Task: estimate the HSE06-D3(BJ)//r2SCAN+rVV10 result for a neutral Te atom on Si's site in clean Ge-terminated Si(001)-(2×1) (2.36 nm² surface cell) (remark: r2SCAN+rVV10 missed its lab check; includes a rearrangement of the surface; its electronic state is in doubt; may include the trapping of the dopant's carrier).
Answer: segregation energy to the 3rd atomic layer from the 9th, under a dimer row (negative = energetically favored) -1.09 eV and segregation energy from layer 9 to layer 4 (beneath a dimer row), negative if favorable -1.13 eV

Q: What does ωB97M-V//r2SCAN+rVV10 give for a neutral Sn atom on Si's site in clean Si(001)-2×1, with its top layer of As (2.36 nm² cell) (remark: r2SCAN+rVV10 missed its lab check; includes a rearrangement of the surface)?
A: The segregation energy to the 3rd atomic layer from the 9th, under a dimer row (negative = energetically favored) is 0.35 eV.